Relaxed structures from a DFT study of interstitial C near the interface of nitrided SiO2 on 4H-SiC(11-20)

They can include metastable forms and reference structures, such as a clean host or a free molecule. Learned potentials proposed many of the starting structures, and made any amorphous part.

A periodic cell (C69H4N12O60Si107, charge +1, net moment 1 μB), relaxed in r2SCAN:
252
Lattice="10.6618 0 0 0 10.0772 0 0.2082 1.0451 27.3764" pbc="T T T"
Si 2.629 0.134 0.6
C 2.718 2.101 0.573
Si 8.013 0.378 0.745
Si 0.94 2.852 0.661
Si 9.947 5.365 0.714
Si 6.192 7.794 0.716
C 6.301 9.667 0.703
Si 6.271 2.832 0.794
Si 4.587 5.264 0.785
Si 0.934 7.811 0.79
N 7.857 2.13 0.911
N 0.87 4.618 0.856
N 6.213 4.586 0.898
N 4.619 7.017 0.903
N 10.005 7.115 0.906
N 0.999 9.575 0.851
C 0.039 2.104 2.148
C 8.93 4.646 2.136
C 3.616 9.636 2.125
Si 0.074 0.215 2.18
Si 5.373 0.243 2.205
C 5.346 2.126 2.249
Si 3.581 2.722 2.216
Si 8.91 2.756 2.188
C 3.58 4.62 2.222
Si 1.817 5.251 2.212
Si 7.161 5.265 2.206
C 1.873 7.131 2.232
C 7.202 7.152 2.152
Si 3.643 7.731 2.214
Si 8.975 7.781 2.191
C 8.96 9.681 2.164
Si 2.716 0.201 3.715
Si 8.065 0.232 3.743
C 2.691 2.1 3.734
Si 0.916 2.735 3.734
Si 9.82 5.267 3.738
Si 6.294 7.783 3.737
C 0.936 9.669 3.744
C 6.283 9.675 3.731
C 8.06 2.134 3.756
Si 6.269 2.751 3.77
C 0.932 4.627 3.753
C 6.282 4.645 3.762
Si 4.492 5.258 3.768
C 4.515 7.158 3.768
C 9.827 7.168 3.755
Si 0.955 7.777 3.765
Si 0.057 0.227 5.287
Si 5.391 0.227 5.276
C 0.047 2.12 5.281
C 5.378 2.122 5.292
Si 3.598 2.739 5.281
Si 8.936 2.749 5.295
C 3.601 4.628 5.293
C 8.936 4.638 5.278
Si 1.825 5.261 5.29
Si 7.161 5.271 5.294
C 1.839 7.158 5.294
C 7.173 7.165 5.277
Si 3.617 7.784 5.294
Si 8.946 7.789 5.291
C 3.612 9.673 5.266
C 8.942 9.676 5.281
C 2.713 2.124 6.823
C 8.044 2.129 6.83
Si 0.938 2.749 6.82
Si 6.268 2.753 6.827
C 0.939 4.637 6.826
C 6.271 4.642 6.829
Si 4.494 5.269 6.828
Si 9.828 5.272 6.819
C 4.502 7.165 6.83
C 9.834 7.166 6.824
Si 0.948 7.789 6.826
Si 6.277 7.792 6.815
C 0.945 9.677 6.829
C 6.274 9.679 6.814
Si 2.719 10.308 6.816
Si 8.052 10.312 6.821
C 7.169 7.171 8.348
Si 5.385 10.316 8.349
C 5.377 2.133 8.357
C 10.71 2.129 8.359
Si 3.602 2.755 8.365
Si 8.934 2.754 8.367
C 3.604 4.644 8.363
C 8.936 4.642 8.357
Si 1.829 5.274 8.359
Si 7.162 5.278 8.36
C 1.838 7.168 8.357
Si 3.613 7.795 8.364
Si 8.945 7.794 8.356
C 3.608 9.684 8.359
C 8.942 9.682 8.359
Si 10.718 10.313 8.37
C 2.709 2.135 9.912
C 8.04 2.135 9.907
Si 0.931 2.754 9.898
Si 6.263 2.763 9.889
C 0.937 4.643 9.895
C 6.271 4.651 9.898
Si 4.497 5.281 9.895
Si 9.822 5.275 9.893
C 4.509 7.178 9.903
C 9.839 7.17 9.889
Si 0.954 7.794 9.89
Si 6.285 7.801 9.882
C 0.946 9.683 9.921
C 6.277 9.688 9.88
Si 2.721 10.316 9.906
Si 8.054 10.318 9.895
C 10.702 2.133 11.434
C 5.378 2.152 11.422
Si 3.591 2.769 11.45
C 8.921 4.644 11.437
C 3.617 4.66 11.433
Si 1.833 5.273 11.422
Si 7.149 5.29 11.433
C 1.849 7.18 11.416
C 7.178 7.186 11.413
Si 3.629 7.803 11.442
Si 8.965 7.804 11.42
C 8.94 9.695 11.438
Si 5.396 10.327 11.409
Si 8.917 2.749 11.453
C 3.61 9.7 11.455
Si 10.718 10.313 11.468
Si 9.843 5.291 12.939
C 6.29 9.699 12.95
C 8.012 2.131 13.032
C 2.663 2.152 13.035
Si 0.889 2.736 12.994
Si 6.246 2.779 12.975
C 0.93 4.636 12.97
C 6.261 4.669 13.018
Si 4.478 5.296 12.991
C 4.553 7.178 13.008
C 9.89 7.178 12.956
Si 0.997 7.796 12.972
Si 6.318 7.806 12.966
Si 2.709 10.345 13.003
Si 8.065 10.304 12.999
C 0.952 9.686 13.078
N 2.016 7.116 14.248
N 10.566 2.031 14.303
N 5.222 2.154 14.261
N 3.49 4.635 14.314
N 7.322 7.155 14.27
N 9.008 9.589 14.341
Si 1.88 5.378 14.404
Si 8.937 7.827 14.428
Si 5.355 10.468 14.369
Si 8.981 2.778 14.517
Si 3.638 2.882 14.458
C 8.987 4.676 14.517
Si 7.238 5.398 14.454
Si 3.596 7.83 14.466
C 3.658 9.696 14.486
Si 10.584 10.364 14.531
H 3.142 10.05 15.39
O 6.387 10.156 15.574
O 0.909 5.155 15.725
H 8.413 2.29 15.794
O 6.487 4.987 15.83
O 9.632 7.109 15.75
Si 9.966 5.493 15.871
O 4.223 7.333 15.891
O 3.134 2.533 15.993
O 0.4 10.018 16.08
O 4.176 4.695 17.126
Si 6.465 10.05 17.148
Si 5.751 5.082 17.24
Si 3.376 3.323 17.396
O 9.492 4.982 17.351
Si 4.657 7.647 17.404
O 5.206 9.153 17.614
O 7.842 9.358 17.596
Si 0.543 10.174 17.68
O 6.501 1.436 17.79
O 5.802 6.586 17.829
O 1.977 3.62 18.128
O 2.067 9.795 18.111
O 0.291 1.617 18.17
O 6.427 4.033 18.265
O 3.378 7.538 18.403
O 4.266 2.486 18.474
O 10.178 9.266 18.594
Si 5.868 2.584 18.703
Si 9.866 5.129 18.898
O 0.326 6.342 19.002
Si 8.604 9.363 19.009
Si 0.986 2.763 19.06
Si 2.816 8.838 19.173
O 10.493 3.789 19.55
O 8.04 8.102 19.85
O 8.642 5.552 19.875
O 8.299 10.657 19.943
O 4.013 9.499 20.009
O 6.31 2.355 20.23
O 1.803 2.184 20.335
Si 0.666 7.17 20.33
O 1.673 8.387 20.255
Si 8.497 6.887 20.788
Si 7.213 1.231 20.958
C 1.68 5.886 21.303
O 10.024 7.328 21.263
Si 4.584 9.841 21.478
O 6.171 10.172 21.476
Si 2.321 1.806 21.809
O 3.751 1.074 21.91
O 8.044 1.957 22.146
O 7.548 6.639 22.053
O 1.284 5.3 22.277
O 1.172 0.887 22.494
O 4.304 8.589 22.472
O 2.539 3.122 22.741
O 9.655 4.069 22.714
O 6.981 4.233 22.928
Si 8.255 3.246 23.085
Si 6.847 5.814 23.282
Si 10.735 4.955 23.494
O 5.308 6.324 23.492
Si 4.932 7.898 23.8
O 6.385 8.538 24.031
O 10.214 6.331 24.057
Si 0.99 10.726 24.089
Si 2.287 3.244 24.336
O 10.086 10.728 24.407
O 1.074 4.314 24.538
O 1.821 9.435 24.537
O 8.531 2.789 24.614
O 7.697 5.975 24.66
O 1.691 1.869 24.898
O 8.868 8.267 25.023
O 7.526 10.527 25.018
O 3.595 3.689 25.125
O 3.99 8.201 25.086
Si 8.866 1.321 25.218
Si 9.069 6.678 25.169
Si 7.403 8.939 25.197
Si 2.825 9.113 25.78
O 9.507 6.117 26.606
O 6.893 8.377 26.611
O 3.371 10.441 26.6
Si 4.049 3.964 26.658
O 9.169 1.283 26.789
O 5.602 3.449 26.837
H 0.388 3.565 26.821
O 4.114 5.596 26.845
O 1.894 8.304 26.822
H 5.97 11.066 27.191

A periodic cell (C69H4N12O60Si107, charge +1, net moment 1 μB), relaxed in r2SCAN:
252
Lattice="10.6618 0 0 0 10.0772 0 0.2082 1.0451 27.3764" pbc="T T T"
Si 2.652 0.196 0.612
C 2.742 2.166 0.585
Si 8.023 0.434 0.744
Si 0.965 2.912 0.656
Si 9.96 5.414 0.695
Si 6.219 7.854 0.718
C 6.315 9.726 0.706
Si 6.295 2.892 0.813
N 0.89 4.673 0.85
Si 4.619 5.339 0.828
Si 0.937 7.876 0.758
N 1.016 9.642 0.843
N 7.873 2.185 0.916
N 6.236 4.644 0.917
N 4.644 7.084 0.915
N 10.015 7.166 0.894
C 0.054 2.155 2.135
C 8.95 4.695 2.134
C 3.631 9.69 2.132
Si 0.087 0.266 2.176
Si 5.388 0.293 2.21
Si 3.6 2.777 2.235
Si 8.927 2.806 2.19
C 3.598 4.674 2.243
Si 1.833 5.303 2.21
Si 7.185 5.317 2.22
C 1.886 7.185 2.201
C 7.219 7.202 2.156
Si 3.658 7.787 2.217
Si 8.992 7.827 2.188
C 8.975 9.728 2.159
C 5.363 2.176 2.258
Si 2.728 0.243 3.72
Si 8.079 0.271 3.742
C 2.703 2.141 3.738
Si 0.929 2.777 3.732
C 0.947 4.67 3.749
Si 9.835 5.307 3.737
Si 6.308 7.824 3.741
C 0.948 9.71 3.738
C 6.296 9.715 3.732
C 8.075 2.174 3.755
Si 6.284 2.792 3.779
C 6.297 4.686 3.771
Si 4.506 5.3 3.785
C 4.526 7.201 3.771
C 9.842 7.207 3.75
Si 0.967 7.817 3.752
Si 0.067 0.257 5.284
Si 5.401 0.258 5.278
C 0.057 2.151 5.276
C 5.388 2.153 5.294
Si 3.608 2.77 5.289
Si 8.947 2.78 5.297
C 3.612 4.659 5.301
C 8.948 4.669 5.277
Si 1.835 5.292 5.292
Si 7.174 5.303 5.302
C 1.849 7.189 5.283
C 7.184 7.196 5.279
Si 3.627 7.816 5.297
Si 8.958 7.819 5.29
C 3.621 9.704 5.266
C 8.953 9.706 5.278
C 2.72 2.145 6.824
C 8.053 2.15 6.828
Si 0.945 2.77 6.821
Si 6.276 2.774 6.831
C 0.947 4.658 6.824
C 6.279 4.663 6.832
Si 4.502 5.29 6.836
Si 9.836 5.293 6.823
C 4.509 7.186 6.83
C 9.841 7.187 6.822
Si 0.955 7.809 6.821
Si 6.285 7.812 6.818
C 0.952 9.697 6.822
C 6.282 9.7 6.813
Si 2.726 10.329 6.817
Si 8.059 10.332 6.82
C 7.174 7.182 8.348
Si 5.389 10.327 8.349
C 5.382 2.144 8.356
C 10.715 2.139 8.356
Si 3.607 2.766 8.368
Si 8.939 2.765 8.369
C 3.608 4.654 8.366
C 8.941 4.653 8.358
Si 1.833 5.284 8.362
Si 7.167 5.289 8.365
C 1.842 7.179 8.351
Si 3.617 7.806 8.365
Si 8.949 7.804 8.356
C 3.612 9.695 8.356
C 8.946 9.693 8.355
Si 10.722 10.323 8.366
C 2.711 2.135 9.91
C 8.042 2.136 9.906
Si 0.932 2.754 9.901
Si 6.266 2.764 9.891
C 0.938 4.643 9.895
C 6.273 4.653 9.899
Si 4.499 5.282 9.9
Si 9.824 5.275 9.899
C 4.51 7.178 9.901
C 9.839 7.171 9.887
Si 0.955 7.794 9.886
Si 6.286 7.802 9.884
C 0.947 9.684 9.911
C 6.278 9.689 9.877
Si 2.722 10.317 9.903
Si 8.055 10.319 9.893
C 5.379 2.143 11.42
C 10.701 2.123 11.436
C 8.921 4.635 11.442
C 3.615 4.651 11.435
Si 1.83 5.26 11.427
Si 7.148 5.282 11.436
C 1.847 7.166 11.408
C 7.176 7.178 11.414
Si 3.627 7.793 11.441
Si 8.962 7.794 11.421
C 3.608 9.69 11.448
C 8.936 9.686 11.432
Si 5.394 10.319 11.406
Si 8.918 2.741 11.457
Si 3.59 2.76 11.452
Si 10.714 10.303 11.457
C 6.284 9.682 12.945
C 2.661 2.132 13.033
C 8.014 2.114 13.034
Si 0.885 2.707 13.007
Si 6.247 2.761 12.975
C 0.924 4.612 12.976
C 6.259 4.65 13.015
Si 4.474 5.278 12.995
Si 9.837 5.27 12.952
C 4.547 7.161 13.006
C 9.882 7.158 12.955
Si 0.989 7.774 12.96
Si 6.312 7.787 12.969
C 0.945 9.661 13.047
Si 2.698 10.325 12.991
Si 8.058 10.288 12.995
N 2.004 7.091 14.232
N 10.57 1.974 14.324
N 5.221 2.129 14.255
N 3.486 4.61 14.317
N 7.311 7.123 14.274
N 8.99 9.562 14.332
Si 1.874 5.356 14.407
Si 8.924 7.799 14.43
Si 5.335 10.442 14.358
Si 8.984 2.741 14.531
Si 3.638 2.856 14.457
C 8.985 4.648 14.538
Si 7.226 5.365 14.462
Si 3.579 7.807 14.459
C 3.638 9.672 14.472
Si 10.587 10.291 14.513
H 3.126 10.027 15.376
O 6.32 10.091 15.583
O 0.909 5.139 15.732
H 8.4 2.253 15.8
O 6.431 4.921 15.807
O 9.62 7.087 15.751
Si 9.964 5.478 15.896
O 4.181 7.286 15.881
O 3.142 2.477 15.99
O 0.443 9.732 15.989
O 4.107 4.641 17.147
Si 5.695 5.02 17.219
Si 6.349 9.979 17.158
Si 3.304 3.265 17.405
O 9.516 5.006 17.387
Si 4.599 7.561 17.406
O 5.09 9.085 17.629
O 7.724 9.291 17.592
Si 0.452 9.88 17.604
O 0.184 1.387 17.829
O 6.367 1.366 17.796
O 5.782 6.526 17.791
O 1.846 3.459 18.068
O 6.369 3.964 18.239
O 1.882 9.435 18.236
O 3.349 7.305 18.407
O 4.175 2.473 18.542
O 10.039 9.085 18.546
Si 5.792 2.536 18.71
Si 0.779 2.503 18.799
Si 9.829 4.939 18.96
Si 8.487 9.229 19
O 0.414 5.927 19.317
Si 2.671 8.473 19.277
O 10.256 3.425 19.386
O 7.863 7.969 19.796
O 8.582 5.418 19.888
O 1.556 1.659 19.976
O 3.872 9.259 20.036
O 8.234 10.535 19.952
O 6.271 2.311 20.227
O 1.721 7.87 20.455
Si 0.626 6.721 20.707
Si 8.392 6.791 20.749
Si 7.173 1.177 20.948
O 9.867 7.306 21.227
Si 2.237 1.601 21.388
Si 4.527 9.693 21.436
O 6.082 10.134 21.435
O 2.825 3.288 21.491
O 3.622 0.94 21.794
O 1.027 5.66 21.893
O 7.426 6.567 22.017
O 8.005 1.938 22.12
O 1.142 1.292 22.5
O 4.29 8.533 22.523
C 3.014 3.822 22.562
O 9.572 4.154 22.575
Si 8.257 3.264 23.024
O 6.916 4.186 22.968
Si 10.744 5.148 23.117
Si 6.818 5.776 23.307
O 5.293 6.303 23.588
Si 4.943 7.884 23.857
O 10.192 6.357 23.989
O 6.391 8.552 24.05
Si 1.114 10.948 24.084
O 1.087 4.411 24.153
Si 2.382 3.518 24.337
O 1.988 9.656 24.43
O 8.595 2.815 24.547
O 10.248 10.846 24.497
O 7.704 5.97 24.656
O 1.906 2.08 24.818
O 7.629 10.536 24.946
O 8.894 8.261 25.016
Si 9.096 6.664 25.128
O 4.003 8.242 25.131
Si 8.926 1.377 25.202
O 3.644 3.946 25.166
Si 7.449 8.958 25.182
Si 2.857 9.216 25.75
O 9.543 6.141 26.586
O 6.926 8.453 26.614
O 3.401 10.52 26.608
Si 4.083 4.072 26.721
O 1.842 8.434 26.733
O 9.167 1.352 26.783
H 0.461 3.639 26.774
O 5.624 3.525 26.852
O 4.133 5.695 26.897
H 5.982 1.041 27.193

A periodic cell (C69H4N12O60Si107, charge +2), relaxed in r2SCAN:
252
Lattice="10.6618 0 0 0 10.0772 0 0.2082 1.0451 27.3764" pbc="T T T"
Si 2.631 0.135 0.59
C 2.721 2.101 0.569
Si 8.015 0.378 0.737
Si 0.945 2.853 0.653
Si 9.948 5.366 0.705
Si 6.194 7.794 0.707
C 6.303 9.667 0.698
Si 6.275 2.833 0.788
Si 4.589 5.265 0.777
Si 0.936 7.812 0.782
N 7.86 2.129 0.911
N 0.871 4.618 0.854
N 6.215 4.586 0.896
N 4.621 7.016 0.902
N 10.007 7.115 0.904
N 1.002 9.575 0.85
C 0.042 2.105 2.146
C 8.932 4.647 2.134
C 7.203 7.153 2.149
C 3.618 9.637 2.123
Si 0.075 0.216 2.172
Si 5.375 0.244 2.196
C 5.349 2.127 2.247
Si 3.583 2.723 2.207
Si 8.913 2.757 2.182
C 3.583 4.62 2.218
Si 1.819 5.252 2.204
Si 7.163 5.267 2.199
C 1.874 7.132 2.229
Si 3.645 7.732 2.205
Si 8.977 7.782 2.183
C 8.962 9.681 2.163
Si 2.719 0.202 3.706
Si 8.068 0.233 3.735
C 2.694 2.101 3.731
Si 0.917 2.736 3.728
Si 9.82 5.268 3.731
Si 6.297 7.784 3.729
C 0.939 9.669 3.743
C 6.284 9.675 3.728
C 8.062 2.135 3.754
Si 6.269 2.753 3.764
C 0.935 4.628 3.751
C 6.284 4.646 3.76
Si 4.492 5.259 3.761
C 4.517 7.158 3.765
C 9.829 7.168 3.752
Si 0.957 7.777 3.757
Si 0.06 0.228 5.281
Si 5.394 0.229 5.269
C 0.048 2.121 5.28
C 5.38 2.123 5.291
Si 3.595 2.74 5.276
Si 8.933 2.751 5.291
C 3.604 4.629 5.291
C 8.938 4.639 5.277
Si 1.822 5.262 5.286
Si 7.159 5.273 5.29
C 1.841 7.157 5.292
C 7.173 7.166 5.275
Si 3.62 7.785 5.288
Si 8.949 7.79 5.285
C 3.612 9.673 5.264
C 8.943 9.677 5.279
C 2.714 2.125 6.822
C 8.046 2.13 6.83
Si 0.933 2.751 6.819
Si 6.263 2.755 6.825
C 0.941 4.637 6.826
C 6.274 4.643 6.828
Si 4.49 5.271 6.826
Si 9.823 5.274 6.818
C 4.502 7.165 6.83
C 9.834 7.166 6.823
Si 0.951 7.79 6.823
Si 6.281 7.794 6.812
C 0.945 9.677 6.829
C 6.275 9.68 6.813
Si 2.722 10.31 6.812
Si 8.055 10.314 6.818
C 7.169 7.171 8.348
Si 5.387 10.319 8.35
C 5.378 2.134 8.357
C 10.711 2.129 8.36
Si 3.596 2.757 8.367
Si 8.929 2.756 8.369
C 3.605 4.644 8.363
C 8.937 4.643 8.358
Si 1.823 5.276 8.362
Si 7.157 5.281 8.362
C 1.838 7.169 8.358
Si 3.615 7.797 8.366
Si 8.948 7.796 8.357
C 3.607 9.685 8.361
C 8.941 9.683 8.359
Si 10.72 10.315 8.372
C 2.709 2.136 9.913
C 8.039 2.136 9.909
Si 0.925 2.756 9.904
Si 6.258 2.765 9.894
C 0.937 4.644 9.897
C 6.271 4.653 9.899
Si 4.492 5.283 9.9
Si 9.817 5.277 9.899
C 4.508 7.179 9.905
C 9.838 7.17 9.891
Si 0.956 7.797 9.896
Si 6.287 7.804 9.886
C 0.945 9.685 9.924
C 6.276 9.69 9.882
Si 2.723 10.319 9.911
Si 8.056 10.321 9.9
C 10.701 2.135 11.438
C 5.377 2.154 11.424
C 8.921 4.645 11.44
C 3.616 4.662 11.436
Si 1.829 5.276 11.43
Si 7.145 5.292 11.44
C 1.849 7.181 11.42
C 7.178 7.187 11.416
Si 8.966 7.806 11.428
C 8.94 9.696 11.44
Si 5.396 10.33 11.416
Si 3.586 2.771 11.458
Si 8.914 2.751 11.461
Si 3.63 7.806 11.451
C 3.608 9.701 11.459
Si 10.719 10.315 11.477
Si 9.84 5.293 12.947
C 8.011 2.133 13.034
C 2.663 2.154 13.038
Si 0.888 2.738 13.003
Si 6.245 2.781 12.981
C 0.929 4.639 12.974
C 6.26 4.671 13.02
Si 4.476 5.299 12.999
C 4.552 7.18 13.012
C 9.889 7.179 12.959
Si 0.997 7.799 12.982
Si 6.317 7.809 12.974
C 6.289 9.701 12.952
Si 2.708 10.348 13.012
Si 8.064 10.306 13.008
C 0.951 9.689 13.082
N 10.564 2.032 14.307
N 5.221 2.155 14.261
N 3.488 4.636 14.315
N 2.016 7.118 14.251
N 7.322 7.156 14.272
N 9.008 9.59 14.342
Si 1.879 5.38 14.413
Si 8.935 7.828 14.438
Si 5.356 10.47 14.379
Si 8.979 2.781 14.525
Si 3.638 2.884 14.467
C 8.986 4.678 14.521
Si 7.236 5.399 14.463
Si 3.596 7.832 14.477
C 3.658 9.698 14.492
Si 10.584 10.365 14.543
H 3.144 10.051 15.397
O 6.393 10.156 15.574
O 0.907 5.156 15.728
H 8.407 2.288 15.797
O 6.483 4.983 15.832
O 9.632 7.109 15.754
Si 9.964 5.494 15.881
O 4.228 7.332 15.893
O 3.135 2.531 15.996
O 0.398 10.015 16.086
O 4.176 4.692 17.125
Si 5.75 5.079 17.247
Si 6.47 10.052 17.152
Si 3.376 3.321 17.404
O 9.486 4.979 17.354
Si 4.663 7.646 17.409
O 5.21 9.153 17.611
O 7.849 9.361 17.595
Si 0.542 10.17 17.689
O 6.502 1.439 17.787
O 5.807 6.585 17.829
O 1.973 3.617 18.122
O 2.067 9.792 18.111
O 0.285 1.614 18.171
O 6.428 4.031 18.27
O 3.381 7.539 18.403
O 4.267 2.484 18.479
O 10.18 9.257 18.602
Si 5.869 2.582 18.709
Si 9.861 5.125 18.902
O 0.319 6.343 18.994
Si 8.603 9.36 19.013
Si 0.984 2.761 19.059
Si 2.822 8.839 19.174
O 10.495 3.788 19.553
O 8.034 8.095 19.846
O 8.642 5.547 19.883
O 8.3 10.652 19.947
O 4.016 9.504 20.008
O 6.312 2.349 20.234
O 1.807 2.18 20.328
Si 0.652 7.188 20.311
O 1.679 8.386 20.257
Si 8.49 6.886 20.79
Si 7.212 1.223 20.963
C 1.67 5.862 21.285
O 10.022 7.338 21.258
Si 4.583 9.841 21.48
O 6.171 10.164 21.479
Si 2.324 1.807 21.802
O 3.753 1.075 21.914
O 7.55 6.637 22.059
O 8.039 1.945 22.157
O 1.252 5.291 22.243
O 1.173 0.892 22.489
O 4.298 8.588 22.472
O 2.535 3.131 22.729
O 9.656 4.046 22.724
O 6.979 4.229 22.929
Si 8.245 3.235 23.092
Si 6.842 5.81 23.283
Si 10.721 4.936 23.51
O 5.304 6.32 23.491
Si 4.929 7.895 23.795
O 6.383 8.535 24.029
O 10.207 6.32 24.052
Si 0.99 10.73 24.082
Si 2.297 3.244 24.326
O 10.086 10.73 24.404
O 1.097 4.329 24.534
O 1.819 9.439 24.535
O 8.521 2.787 24.623
O 7.69 5.971 24.664
O 1.69 1.875 24.891
O 8.869 8.264 25.018
O 7.525 10.523 25.025
O 3.607 3.681 25.118
O 3.99 8.199 25.086
Si 8.866 1.317 25.216
Si 9.062 6.675 25.165
Si 7.403 8.935 25.191
Si 2.826 9.112 25.771
Si 4.055 3.962 26.648
O 9.507 6.115 26.603
O 6.898 8.372 26.609
O 3.373 10.44 26.597
O 9.175 1.28 26.789
O 5.607 3.447 26.836
H 0.388 3.562 26.817
O 4.117 5.593 26.841
O 1.898 8.304 26.82
H 5.975 11.065 27.185
